Calculations on a (11-20)-oriented Sn2GeSeTe2 surface [P3m1] (film 6.4 angstroms in thickness) with DFT (r2SCAN) yield a conduction band minimum below the vacuum level of 4.17 eV. With DFT-PBEsol, we obtain for a neutral O vacancy in CaCuO2 [P4/mmm] (32-atom cell) a maximum atomic displacement in the host lattice of 0.133 Å. With PW91, we obtain for a (0 1 0)-oriented FeB-type hafnium monosilicide surface [Pnma] (film 9.4 angstroms in thickness) (remark: doubtful) a DOS near E_F (about ±0.2 eV) of 0.333 states/eV per atom. As measured, MoO3 (Pnma) has an ionisation energy of 9.5 eV. Calculations on a two-dimensional structure of molybdic oxide-II [P2_1/m] (2-layer) with rev-vdW-DF2 yield a valence band maximum below the vacuum level of 8.67 eV. Calculations on the (10-10) surface of wurtzite AlN [P63mc] (10.8 Å film) with DFT-PBE yield a nearest-neighbor distance averaged over all atoms of 1.850 Å, a separation of the film's two opposite outermost atomic planes of 8.945 Å and a closest atom–atom distance of 1.775 Å. With PET-OMat-S (machine-learned potential), we obtain for InGaSe2 [R3m] (remark: doubtful: it includes the strain energy of another functional's geometry) a heat of formation of -0.52 eV per atom. With MACE-MPA-0 (machine-learned potential), we obtain for TaSiC2 [P6_3mc] (remark: without LO-TO splitting) a highest optical phonon frequency at Γ of 621 cm⁻¹. Calculations on a sheet of ZnCl2 [P42/nmc] (1 layer) with r2SCAN+D3(BJ) yield a calculated E_gap of 4.99 eV.